Formula  Symmetry  Theory  Formation energy referenced to the Cm phases of InGa2N3 and InAl2N3 [meV atom⁻¹]
GaAl3In2N6  Cm  PBE  0.360